First-principles data

With rev-vdW-DF2, we obtain for tetragonal bismuth germanate in I4/mmm (+3% axial strain in the [110] direction) a median energy of optical excitations of 6.078 eV, a strain-induced change in total energy of 6.662 meV/atom and a uniaxial tensile stress (negative in compression) of 5.886 GPa.
With DFT-PBEsol, we obtain for trigonal sodium aluminum tungstate in P-3m1 (lattice parameters set to InAlW2O8 values) a median energy of optical excitations of 7.925 eV.
With DFT-PBEsol, we obtain for Ca3PSb in Pmmn (on the lattice of Sr3PSb) a median energy of optical excitations of 2.766 eV.
With DFT-r2SCAN, we obtain for cubic perovskite cesium cadmium fluoride in Pm-3m a median energy of optical excitations of 13.73 eV.
With HSE06+BSE, we obtain for trigonal CaTiAs2O8 in P-3 a median energy of optical excitations of 6.812 eV.
With DFT-r2SCAN, we obtain for rhombohedral Ca3NiMnO6 in R-3c (remark: not the ground state; doubtful: two programs disagree under PBEsol) a median energy of optical excitations of 6.900 eV.
With mBJ, we obtain for tetragonal ordered CdS0.8Se0.2 in I4/m (-2% axial strain in the [001] direction) a median energy of optical excitations of 5.574 eV.
Calculations on orthorhombic MgZn3Se2Te2 in Cmm2 with mBJ yield a median energy of optical excitations of 5.882 eV.
Calculations on monoclinic CaTiP2O8 in C2/m with DFT-PBEsol yield a median energy of optical excitations of 8.183 eV.
Calculations on cubic YCoZn4 in F-43m with DFT-r2SCAN yield a median energy of optical excitations of 1.862 eV.
With DFT-r2SCAN, we obtain for monoclinic Li2HgSiSSe3 in Cm a median energy of optical excitations of 5.701 eV.
With DFT-PBEsol, we obtain for monoclinic K2AgAsSeS3 in Cm a median energy of optical excitations of 4.676 eV.
With DFT-PBEsol, we obtain for HgSb2SeSCl2 in Cm a median energy of optical excitations of 3.435 eV.
With DFT (LDA), we obtain for cubic BaSrAgBi in F-43m a median energy of optical excitations of 0.744 eV.
Calculations on rhombohedral CaBi2HfO6 in R3 (under 8 GPa) with DFT-r2SCAN yield a median energy of optical excitations of 6.912 eV.
With DFT-PBEsol, we obtain for tetragonal BeCu2GeS4 in I-4 (-1.5% biaxial strain parallel to (001), zero out-of-plane strain) a median energy of optical excitations of 4.675 eV, a strain-induced change in total energy of 5.319 meV/atom and a ⟨σ∥⟩ (tension positive) of -3.269 GPa.